[PET-OMAD-S (machine-learned potential)] SnGe2Si2 (space group R3m, No. 160), biaxial ε∥ = -3.6%, (0001) plane: average volume per atom = 22.7 A^3/atom
[DFT-PBE] SrPbO3 (space group Pm-3m), on the lattice of SrTiO3: bulk modulus B = 325 GPa
[DFT-PBE] Fe2SSe (space group P-6m2): DOS near EF (about ±0.2 eV) = 1.090 states/eV per atom
[DFT-PBE] TiNbRu2 (space group Fm-3m, No. 225), at 15 gigapascals: mean Fermi velocity ⟨vF⟩ = 3.555 10⁵ m/s
[DFT-PBEsol] VSSe, 2D form: largest single-site spin moment (m_max) = 0.783 μ_B
[DFT (LDA)] CrMn2ScN (space group P4/mmm): density = 6.687 g/cc, average nearest-neighbor distance = 2.046 Å, lattice parameter a = 3.802 Å, lattice constant c = 7.588 Å, average nearest-neighbor distance at the 12-coordinate Sc site = 2.687 Å
[GW (G0W0 from LDA)] CaZn2P2 (space group P-3m1, No. 164), biaxial ε∥ = +3%, (10-10) plane: calculated E_gap = 1.29 eV
[DFT-PBEsol] TiNbAlC (space group P-3m1), -0.75% biaxial strain in the (0001) plane: average volume per atom = 13.8 A^3/atom
[r²SCAN+D4] CsLuC2O6 (space group C2/c, No. 15), under uniaxial strain of +2% in the [100] direction: electron band mass = 1.05 m_e
[TPSS] NaAs (space group P212121), at 1 GPa: electron band mass = 0.31 m_e
[DFT (LDA)] GeSi11 (space group Cm), -2.4% biaxial strain in the (001) plane: average volume per atom = 19.1 A^3/atom
[DFT (LDA)] In6PAs4Sb (space group R3), +1% uniaxial strain along [1-100], other dimensions held: calculated E_gap = 0.00 eV